{"formula": "trigonal ordered Cd0.5Hg0.5Se0.25Te0.75", "sg": "P3m1", "xc": "SevenNet-l3i5 (machine-learned potential)", "G_H [GPa]": 11.39, "E_Hill [GPa]": 30.84, "stiffness matrix element C11 [GPa]": 50.34, "stiffness matrix element C12 [GPa]": 30.87, "stiffness matrix element C13 [GPa]": 23.11, "stiffness matrix element C33 [GPa]": 61.26}
{"formula": "monoclinic NiMo2As", "sg": "P21/m", "xc": "MACE-MPA-0 (machine-learned potential)", "G_H [GPa]": 32.35, "E_Hill [GPa]": 92.20, "Poisson's ratio ν_H in the Hill approximation": 0.425, "aggregate compressional wave velocity V_P [km s⁻¹]": 5.060, "v_t (polycrystal) [km s⁻¹]": 1.826, "Debye temperature from elastic constants [K]": 256.6}
{"formula": "monoclinic ordered ZnS0.75Te0.25", "sg": "Pm", "xc": "PET-OMat-S (machine-learned potential)", "G_H [GPa]": 28.09, "E_Hill [GPa]": 72.64, "Poisson's ratio ν_H in the Hill approximation": 0.293, "aggregate compressional wave velocity V_P [km s⁻¹]": 4.618, "v_t (polycrystal) [km s⁻¹]": 2.499, "Debye temperature from elastic constants [K]": 294.6}
{"formula": "tetragonal AlTi4N4", "sg": "I4/m", "xc": "PET-OMat-S (machine-learned potential)", "G_H [GPa]": 130.1, "E_Hill [GPa]": 324.3, "stiffness matrix element C11 [GPa]": 335.6, "stiffness matrix element C12 [GPa]": 159.1, "stiffness matrix element C13 [GPa]": 104.9, "stiffness matrix element C33 [GPa]": 526.3}
{"formula": "Y6ScAlN8", "sg": "P2/m", "xc": "MACE-MPA-0 (machine-learned potential)", "G_H [GPa]": 102.8, "E_Hill [GPa]": 255.2, "Poisson's ratio ν_H in the Hill approximation": 0.242, "aggregate compressional wave velocity V_P [km s⁻¹]": 7.428, "v_t (polycrystal) [km s⁻¹]": 4.335, "Debye temperature from elastic constants [K]": 599.5}
{"formula": "tetragonal PbSr4O5", "sg": "I4", "xc": "SevenNet-0 (machine-learned potential)", "G_H [GPa]": 41.28, "E_Hill [GPa]": 104.8, "stiffness matrix element C11 [GPa]": 133.5, "stiffness matrix element C12 [GPa]": 52.53, "stiffness matrix element C13 [GPa]": 45.02, "stiffness matrix element C33 [GPa]": 128.5}
{"formula": "trigonal NiCo2Nb3Si3", "sg": "P3m1", "xc": "MACE-MPA-0 (machine-learned potential)", "G_H [GPa]": 54.72, "E_Hill [GPa]": 146.8, "stiffness matrix element C11 [GPa]": 216.7, "stiffness matrix element C12 [GPa]": 112.5, "stiffness matrix element C13 [GPa]": 124.8, "stiffness matrix element C33 [GPa]": 235.1}
{"formula": "tetragonal ordered CdSe0.5S0.25Te0.25", "sg": "I-42m", "xc": "PET-OMat-S (machine-learned potential)", "G_H [GPa]": 14.91, "E_Hill [GPa]": 40.20, "stiffness matrix element C11 [GPa]": 55.80, "stiffness matrix element C12 [GPa]": 38.50, "stiffness matrix element C13 [GPa]": 38.41, "stiffness matrix element C33 [GPa]": 55.19}
{"formula": "In3AsS3", "sg": "P21/m", "xc": "PET-MAD-S 1.6 (machine-learned potential)", "G_H [GPa]": 23.77, "E_Hill [GPa]": 62.42, "Poisson's ratio ν_H in the Hill approximation": 0.313, "aggregate compressional wave velocity V_P [km s⁻¹]": 4.065, "v_t (polycrystal) [km s⁻¹]": 2.121, "Debye temperature from elastic constants [K]": 247.9}
{"formula": "monoclinic ordered LuTa0.5Nb0.5O4", "sg": "P2", "xc": "SevenNet-0 (machine-learned potential)", "remark": "doubtful: it relaxed to a cell whose proportions differ from the given one's by over 8%", "G_H [GPa]": 50.61, "E_Hill [GPa]": 132.5, "Poisson's ratio ν_H in the Hill approximation": 0.309, "aggregate compressional wave velocity V_P [km s⁻¹]": 4.716, "v_t (polycrystal) [km s⁻¹]": 2.479, "Debye temperature from elastic constants [K]": 354.4}
{"formula": "rhombohedral ordered Zr0.5Ti0.5NiSi", "sg": "R3m", "case": "cell parameters taken from ZrTiPt2Si2", "xc": "r²SCAN", "G_H [GPa]": 61.17, "E_Hill [GPa]": 143.1, "stiffness matrix element C11 [GPa]": 158.1, "stiffness matrix element C12 [GPa]": 28.81, "stiffness matrix element C13 [GPa]": 31.72}
{"formula": "orthorhombic ordered Cd0.75Zn0.25Se0.75Te0.25", "sg": "Pmm2", "xc": "MACE-MPA-0 (machine-learned potential)", "G_H [GPa]": 14.86, "E_Hill [GPa]": 39.81, "Poisson's ratio ν_H in the Hill approximation": 0.339, "aggregate compressional wave velocity V_P [km s⁻¹]": 3.398, "v_t (polycrystal) [km s⁻¹]": 1.675, "Debye temperature from elastic constants [K]": 180.1}
{"formula": "monoclinic Cu2Ag2Ni3", "sg": "C2/m", "case": "cell parameters taken from Pd3Ag2Cu2", "xc": "PET-OMat-S (machine-learned potential)", "G_H [GPa]": 22.56, "E_Hill [GPa]": 59.23, "Poisson's ratio ν_H in the Hill approximation": 0.313, "aggregate compressional wave velocity V_P [km s⁻¹]": 3.182, "v_t (polycrystal) [km s⁻¹]": 1.660, "Debye temperature from elastic constants [K]": 224.0}
{"formula": "monoclinic AgPt2Ir3", "sg": "Cm", "xc": "SevenNet-0 (machine-learned potential)", "G_H [GPa]": 54.80, "E_Hill [GPa]": 152.4, "Poisson's ratio ν_H in the Hill approximation": 0.391, "aggregate compressional wave velocity V_P [km s⁻¹]": 3.992, "v_t (polycrystal) [km s⁻¹]": 1.690, "Debye temperature from elastic constants [K]": 228.2}
{"formula": "tetragonal ordered Mg0.25Cd0.25Hg0.5Te", "sg": "P4mm", "xc": "PET-MAD-S 1.6 (machine-learned potential)", "G_H [GPa]": 22.05, "E_Hill [GPa]": 57.38, "stiffness matrix element C11 [GPa]": 85.58, "stiffness matrix element C12 [GPa]": 40.56, "stiffness matrix element C13 [GPa]": 29.68, "stiffness matrix element C33 [GPa]": 67.82}
{"formula": "orthorhombic MnSr3N3", "sg": "Cmcm", "xc": "MACE-MPA-0 (machine-learned potential)", "G_H [GPa]": 31.67, "E_Hill [GPa]": 81.14, "Poisson's ratio ν_H in the Hill approximation": 0.281, "aggregate compressional wave velocity V_P [km s⁻¹]": 4.691, "v_t (polycrystal) [km s⁻¹]": 2.588, "Debye temperature from elastic constants [K]": 327.3}
{"formula": "BaRuSbO6", "sg": "P312", "xc": "SevenNet-0 (machine-learned potential)", "G_H [GPa]": 30.06, "E_Hill [GPa]": 80.48, "stiffness matrix element C11 [GPa]": 152.1, "stiffness matrix element C12 [GPa]": 86.03, "stiffness matrix element C13 [GPa]": 52.02, "stiffness matrix element C33 [GPa]": 97.96}
{"formula": "monoclinic Pt9Pd3Sc2Mg2", "sg": "Cm", "case": "ordering with Cm symmetry, 42% of pairs unlike", "xc": "PET-OMAD-S (machine-learned potential)", "G_H [GPa]": 80.09, "E_Hill [GPa]": 211.7, "ΔE vs. I4/mmm order [meV atom⁻¹]": 2.797, "Poisson's ratio ν_H in the Hill approximation": 0.321, "aggregate compressional wave velocity V_P [km s⁻¹]": 4.479, "v_t (polycrystal) [km s⁻¹]": 2.298}
{"formula": "monoclinic ordered Rb2Zn0.5Cd0.5Ge0.5Sn0.5", "sg": "Cm", "xc": "MACE-MPA-0 (machine-learned potential)", "G_H [GPa]": 4.46, "E_Hill [GPa]": 11.81, "Poisson's ratio ν_H in the Hill approximation": 0.326, "aggregate compressional wave velocity V_P [km s⁻¹]": 2.143, "v_t (polycrystal) [km s⁻¹]": 1.090, "Debye temperature from elastic constants [K]": 106.9}
{"formula": "tetragonal Au4Hf", "sg": "I4/m", "xc": "PET-OMAD-S (machine-learned potential)", "G_H [GPa]": 42.03, "E_Hill [GPa]": 116.0, "stiffness matrix element C11 [GPa]": 193.8, "stiffness matrix element C12 [GPa]": 139.9, "stiffness matrix element C13 [GPa]": 147.3, "stiffness matrix element C33 [GPa]": 193.9}
{"formula": "Au4Ag3", "sg": "Immm", "xc": "EAM (force field)", "G_H [GPa]": 33.68, "E_Hill [GPa]": 93.68, "Poisson's ratio ν_H in the Hill approximation": 0.391, "aggregate compressional wave velocity V_P [km s⁻¹]": 3.455, "v_t (polycrystal) [km s⁻¹]": 1.463, "Debye temperature from elastic constants [K]": 192.4}
{"formula": "orthorhombic AuScBaTe3", "sg": "Cmcm", "xc": "PET-OMat-S+D3(BJ) (machine-learned potential)", "G_H [GPa]": 16.32, "E_Hill [GPa]": 43.39, "Poisson's ratio ν_H in the Hill approximation": 0.329, "aggregate compressional wave velocity V_P [km s⁻¹]": 2.986, "v_t (polycrystal) [km s⁻¹]": 1.507, "Debye temperature from elastic constants [K]": 163.1}
{"formula": "rhombohedral Ni3Cu3Fe", "sg": "R3m", "xc": "EAM (force field)", "G_H [GPa]": 62.12, "E_Hill [GPa]": 162.5, "stiffness matrix element C11 [GPa]": 256.0, "stiffness matrix element C12 [GPa]": 98.89, "stiffness matrix element C13 [GPa]": 72.46, "stiffness matrix element C33 [GPa]": 270.0}
{"formula": "rhombohedral Ag3RhBa4", "sg": "R-3m", "xc": "PET-MAD-S 1.6 (machine-learned potential)", "G_H [GPa]": 10.77, "E_Hill [GPa]": 29.17, "stiffness matrix element C11 [GPa]": 42.76, "stiffness matrix element C12 [GPa]": 27.69, "stiffness matrix element C13 [GPa]": 26.43, "stiffness matrix element C33 [GPa]": 53.98}
{"formula": "rhombohedral La4PTe3", "sg": "R-3m", "xc": "PET-OMat-S (machine-learned potential)", "G_H [GPa]": 27.08, "E_Hill [GPa]": 70.07, "relative energy E_rel (reference: Cmmm structure) [meV atom⁻¹]": 1.15, "Poisson's ratio ν_H in the Hill approximation": 0.294, "aggregate compressional wave velocity V_P [km s⁻¹]": 3.861, "v_t (polycrystal) [km s⁻¹]": 2.086}
{"formula": "orthorhombic ordered Y2Si0.5Ge0.5Te", "sg": "Imma", "case": "ordering with Imma symmetry, 62% of pairs unlike", "xc": "PET-OMAD-S (machine-learned potential)", "G_H [GPa]": 36.26, "E_Hill [GPa]": 90.55, "max. Γ phonon freq. (computed cell) [cm⁻¹]": 292.6, "ΔE vs. P2/m order [meV atom⁻¹]": 40.05, "Poisson's ratio ν_H in the Hill approximation": 0.249, "aggregate compressional wave velocity V_P [km s⁻¹]": 4.396}
{"formula": "monoclinic Zn3Pd8", "sg": "C2/m", "xc": "SevenNet-0 (machine-learned potential)", "G_H [GPa]": 24.52, "E_Hill [GPa]": 69.91, "Poisson's ratio ν_H in the Hill approximation": 0.425, "aggregate compressional wave velocity V_P [km s⁻¹]": 4.245, "v_t (polycrystal) [km s⁻¹]": 1.529, "Debye temperature from elastic constants [K]": 209.3}
{"formula": "trigonal SrNaSbCl6", "sg": "P312", "xc": "MACE-MPA-0+D3(BJ) (machine-learned potential)", "G_H [GPa]": 8.26, "E_Hill [GPa]": 21.64, "stiffness matrix element C11 [GPa]": 32.98, "stiffness matrix element C12 [GPa]": 17.21, "stiffness matrix element C13 [GPa]": 12.66, "stiffness matrix element C33 [GPa]": 23.73}
{"formula": "cubic WNaF6", "sg": "Fm-3m", "xc": "PET-OMat-S (machine-learned potential)", "G_H [GPa]": 9.01, "E_Hill [GPa]": 23.83, "stiffness matrix element C11 [GPa]": 52.11, "stiffness matrix element C12 [GPa]": 7.58, "stiffness matrix element C44 [GPa]": 4.39, "Poisson's ratio ν_H in the Hill approximation": 0.323}
{"formula": "cubic RuVLiSi", "sg": "F-43m", "case": "cell parameters taken from LiTaRuSi", "xc": "PBEsol", "G_H [GPa]": 75.00, "E_Hill [GPa]": 186.9, "stiffness matrix element C11 [GPa]": 186.5, "stiffness matrix element C12 [GPa]": 90.63, "stiffness matrix element C44 [GPa]": 101.3}
{"formula": "MgCdHgSe3", "sg": "C2221", "case": "on the lattice of MgCdHgS3", "xc": "r²SCAN", "G_H [GPa]": 14.37, "E_Hill [GPa]": 39.81, "Poisson's ratio ν_H in the Hill approximation": 0.385, "aggregate compressional wave velocity V_P [km s⁻¹]": 3.451, "v_t (polycrystal) [km s⁻¹]": 1.493}
{"formula": "trigonal MoBaPO6", "sg": "P-31c", "xc": "PET-OMat-S (machine-learned potential)", "G_H [GPa]": 49.03, "E_Hill [GPa]": 128.1, "stiffness matrix element C11 [GPa]": 237.9, "stiffness matrix element C12 [GPa]": 128.4, "stiffness matrix element C13 [GPa]": 36.52, "stiffness matrix element C33 [GPa]": 165.3}